[r²SCAN+rVV10] C4H12N4O6 [C2/c]: electron DOS effective mass = 5.0 m0, effective conduction band density of states (300 K) = 2.8e+20 cm^-3, energy separation between the two lowest conduction bands = 0.00 eV, hole effective mass m_h* = 37 m0, DOS effective mass m*_DOS (holes) = 20 m0, valence-band effective DOS at 300 K = 2.2e+21 cm^-3